Calculated properties

Compound  Space group  System  Method  Remark  Energy relative to the R3 order with 100% unlike pairs [meV/atom]
FeBi2PbO6  No. 146  R3 order with 29% unlike pairs  optPBE-vdW  doubtful: it includes the strain energy of another functional's geometry  -5.823
K2ScTlCl6  No. 146  R3 order with 20% unlike pairs  PBE0-1/3  doubtful: it includes the strain energy of another functional's geometry  -1.929
ZnAl2SnO6  No. 146  R3 order with 23% unlike pairs  rigid-ion Morse (force field)  -  35.66
MgSnSi2O6  R-3  R3 order with 75% unlike pairs  r²SCAN+rVV10  -  20.50
MnCr2GeS6  No. 146  R3 order with 75% unlike pairs  PET-OMat-S (machine-learned potential)  -  -1.272
YCr2AlO6  R3  R3 order with 12% unlike pairs  PBEsol+U  not the ground state; doubtful: it includes the strain energy of another functional's geometry  -2.824
Mg2YAsO6  R3  R3 order with 46% unlike pairs  r2SCAN meta-GGA  -  -23.66
PdCo2RhO6  No. 146  R3 order with 75% unlike pairs  CHGNet 0.3.0 (machine-learned potential)  -  7.042
NaBi2TaO6  No. 146  R3 order with 50% unlike pairs  HSEsol  doubtful: it includes the strain energy of another functional's geometry  29.92